{"compound": "the aqueous cleavage of the Ta-O bond of TaO(OH)2-OTaO(OH)2 (a cluster model of Ta2O5) by H3PO4", "system": "3 further explicit waters, etchant at 1 mol/L, a path on which the metal first binds the new group", "method": "PBE0-D3(BJ)/SMD//B3LYP-D4", "remark": "this method missed its lab check; the metal has fewer neighbors than in many solids, so may react far more easily than its film; the metal may hold too few waters; ωB97M-V's barriers on metals are below measured ones; forms with a further bridge, which can be much lower, were left out", "largest free energy barrier at 25 °C measured from the reactants or any preceding on- or off-pathway minimum [kJ/mol]": 57.2, "lg(k/s⁻¹) per bond from Eyring theory at 25 °C and c(etchant) = 1 mol/L": 2.8}
{"compound": "amorphous In-Ga-Zn oxide (In:Ga:Zn = 1:1:4)", "system": "Zn atom (bonded to 4 O; 3.62 Å from the defect) at interstitial H (charge -1; as H on metal; nearest metals Zn at 1.7 Å, In at 2.0 Å, Zn at 2.4 Å, Zn at 3.1 Å and Ga at 3.3 Å)", "method": "r²SCAN", "remark": "not checked against measurements; a learned potential made the glass; usually not the lowest form at this charge; without the cell's charged background, about 0.2 eV higher per unit of positive charge; with the core hole its sign may differ", "Zn 1s binding energy shift in the initial-state approximation, relative to the Zn mean in the pristine film [eV]": 0.33, "initial-state Zn 1s core-level shift (CLS) from the same atom's binding energy in the pristine structure [eV]": 0.14}
{"compound": "one nitrogen atom introduced into the amorphous Ta2N structure", "system": "in one cell, at the most stable site, with nearby atoms Ta 2.14, Ta 2.14, Ta 2.15, Ta 2.19, Ta 2.20, Ta 2.48 Å away, without zero-point energy", "method": "PBEsol on rescaled r2SCAN geometries", "remark": "not checked against measurements; a learned potential made the glass", "energy change per atom on dissolving from N2 gas into the most stable site [eV]": -2.34}
{"compound": "hydrogenated a-SiCN containing 39 atom % H (Si36N22C28H54 supercell)", "system": "reaction Si-N + H2O → Si-OH + H-N of one molecule with one Si-N bond, at one 1.75 Å bond picked for a low transition state, with the attacked Si bonded to 1 H and 3 N, and the leaving N to 3 Si at angles of 113° and 122° to the bond, with the molecule beside it, before it reacts", "method": "r2SCAN+rVV10", "remark": "the glass is a bond-switching model", "Si–N distance (attacked atom to leaving atom) [Å]": 1.75, "d(Si–O) between the attacked atom and the O from the molecule [Å]": 3.35, "distance between the O of the molecule and the transferred H [Å]": 0.97, "N(leaving)–H(transferred) distance [Å]": 3.07}
{"compound": "zinc-substituted zincblende Al0.75Sc0.25N with a cation-site dopant fraction of 6.25% balanced by vacancies at 2.08% of the nitrogen positions", "system": "fully relaxed, single Al33Sc12Zn3N47 SQS", "method": "r²SCAN", "remark": "not checked against measurements", "relative energy (wurtzite phase = 0) [meV per formula unit]": 97.9}
{"compound": "dissociative attachment process e + RuOI → O + RuI⁻ in the gas phase", "method": "r2SCAN-D4//ωB97X-D3(BJ)", "remark": "not checked against measurements; a ground state's spin is unsure", "thermochemical onset at 0 K [eV]": 3.55}
{"compound": "interlayer of chlorine (11.5 atoms/nm²) sandwiched between two (111) surfaces of L1_2-ordered Al3Sc", "system": "from bottom to top, no twist between close-packed directions, aligned leads", "method": "r2SCAN + Landauer transport", "remark": "this method missed its lab check on sharp joins of pure metals; an idealized interface; a lower structure may exist", "specific resistance [fΩ m²]": 83.3, "average probability of electron reflection [%]": 97.8, "G/A (Landauer) [×10¹⁵ S/m²]": 0.01174}
{"compound": "cubic RuAl", "space_group": "Pm-3m", "system": "Pd incorporated on the Ru sublattice (Pd_{Ru}), rich limits from the elemental reference phases or the onset of spontaneous vacancy formation, neglecting secondary compound phases", "method": "optB86b-vdW on r2SCAN geometries", "remark": "not checked against measurements", "dissolution energy of Pd from bulk Pd (Ru-rich) [eV]": -0.96, "dissolution energy of Pd from bulk Pd (Al-rich) [eV]": -2.22}
{"compound": "a-InGaZnO (In:Ga:Zn = 5:1:6)", "system": "O atom (bonded to 2 In and 1 Zn at 1.86 to 2.08 Å), no defects, quench #1", "method": "r²SCAN", "remark": "such values missed their lab check; a learned potential made the glass", "¹⁷O QCC (C_Q) [MHz]": 3.20, "quadrupole asymmetry parameter η": 0.54}
{"compound": "diamond-cubic Ge", "space_group": "Fd-3m", "system": "Ru at a substitutional site (Ru_{Ge}), charge q = 0, n_def = 1×10²⁰ cm⁻³", "method": "HSE06 (partly with r2SCAN force constants) + T-matrix and Boltzmann transport", "remark": "the same calculation in r2SCAN missed its lab check; from a small supercell, whose images affect the defect strongly", "mean phonon-defect scattering rate at 0.5 THz (force-constant perturbation only) [ns⁻¹]": 0.0082, "mean phonon-defect scattering rate at 1 THz (force-constant perturbation only) [ns⁻¹]": 0.16, "mean phonon-defect scattering rate at 1.5 THz (force-constant perturbation only) [ns⁻¹]": 1.2, "mean phonon-defect scattering rate at 2 THz (force-constant perturbation only) [ns⁻¹]": 20, "mean phonon-defect scattering rate at 3 THz (force-constant perturbation only) [ns⁻¹]": 43, "mean phonon-defect scattering rate at 4 THz (force-constant perturbation only) [ns⁻¹]": 11}
{"compound": "the gas-phase ion-pair formation e⁻ + TiOF → TiO⁺ + F⁻ + e⁻", "method": "PBE0-D3(BJ)//ωB97X-D3(BJ)", "remark": "not checked against measurements", "thermochemical onset at 0 K [eV]": 9.42}
{"compound": "Si-I", "system": "Ni at a substitutional site (Ni_{Si}), charge +1, spin 1/2, about C3v symmetry, nucleus: Ni with 4 Si at 2.28 to 2.29 Å, part of the defect and with the most spin", "method": "r2SCAN on HSE06 geometries", "remark": "transition-metal guests' couplings missed their lab check; sensitive to the k-mesh; rough, as it's sensitive to the k-mesh; the orbital term is left out, and may be large", "dipolar hyperfine parameter T for ⁶¹Ni (A_∥ = A_iso + 2T) [MHz]": -25.8}